DFT results

With TM, we obtain for Cu2 Ga3 La1 [P6/mmm, No. 191] a formation enthalpy of -0.50 eV atom⁻¹.
With r2SCAN, we obtain for TiRu2RhAl2 [Cmmm] a lattice constant a of 4.276 Å, a unit cell dimension b of 12.61 Å, a unit cell dimension c of 3.036 Å, a calculated density of 8.256 g/cm3 and a mean NN distance of 2.589 Å.
With PBEsol, we obtain for SrHfO3 [R-3c] a volume of 13.5 Å^3/atom.
With r2SCAN, we obtain for CaZn2Sn [Fm-3m] an electronic density of states near the Fermi level (within about 0.2 eV) of 0.241 states/eV per atom, a Drude plasma energy ħω_p averaged over directions of 6.251 eV and a directionally averaged resistivity–mean free path product of 14.62 10⁻¹⁶ Ω m².
Calculations on Fe7Ga [I4/mmm] (+1.5% biaxial strain in the (110) plane) with PBEsol yield an electronic density of states near the Fermi level (within about 0.2 eV) of 0.980 states/eV per atom, a DOS spin polarization near EF of 0.64 %, a maximum local spin moment of 2.351 Bohr magnetons, a ΔE vs. the undeformed cell of 2.969 meV/atom and a direction-averaged in-plane stress σip (positive for tension) of 3.027 GPa.
Calculations on Heusler MnFe2Si (biaxially strained by +1.6% in the (110) plane) with WC yield an electronic density of states near the Fermi level (within about 0.2 eV) of 0.986 states/eV per atom, an average band velocity magnitude at EF of 1.325 10⁵ m/s, a DOS spin polarization near EF of 97.68 % and a maximum local spin moment of 2.353 Bohr magnetons.
Calculations on GaIn3P4 [Pmn21] with PBEsol (remark: without LO-TO splitting) yield an ω_max(Γ) of 356 1/cm.
Calculations on CuAgZnTiS4 [I-4] with LDA yield an average electron effective mass of 1.28 m_e.
With TPSSh, we obtain for BaNiO2 [Cmcm] a calculated smallest valence-to-conduction band gap at the same k-point of 1.787 eV.
With HSE06, we obtain for La3ScS [Pm-3m] a volume of 34.6 Å^3/atom.
Calculations on Se2 V3 [I4/mmm, No. 139] with optB88-vdW yield an electronic density of states near the Fermi level (within about 0.2 eV) of 0.691 states/eV per atom.
Calculations on Al1 Sn1 Y1 [P-6m2, No. 187] with SCAN yield an electronic density of states near the Fermi level (within about 0.2 eV) of 0.201 states/eV per atom and an average band velocity magnitude at EF of 4.688 10⁵ m/s.
Calculations on C1 Nb1 Si1 W1 [Pmm2, No. 25] with PET-MAD-S 1.6 (machine-learned potential) yield an incompressibility of 232 GPa.
Calculations on Nb3 S8 W1 [C2/m, No. 12] with r2SCAN+D3(BJ) yield a calculated density of 5.291 g/cm3, a mean NN distance of 2.444 Å, a lattice constant a of 11.52 Å, a unit cell dimension b of 6.656 Å, a unit cell dimension c of 8.231 Å and a conventional unit cell angle β of 134.4 degrees.
Calculations on Ag2 Cu1 Rb1 S2 [I4/mmm, No. 139] (cell parameters taken from RbNa2CuS2) with PBEsol yield a lowest ω_opt(Γ) (< 0 if imaginary) of -39.00 1/cm.
Calculations on C1 Ge6 Si1 [Pm, No. 6] with optB88-vdW (remark: doubtful: it includes the strain energy of another functional's geometry) yield a formation enthalpy of 0.31 eV atom⁻¹.